First-principles data

At the r²SCAN level, Ba3Fe3N5 (#2) shows a nearest neighbours (Fe–N) of 1.82 Å and a nearest neighbours (Ba–N) of 2.69 Å. According to r²SCAN, Nb2NiIr5 (#38) has a nearest neighbours (Ir–Ir) of 2.66 Å, a nearest neighbours (Ni–Ir) of 2.68 Å and a nearest neighbours (Nb–Ir) of 2.70 Å.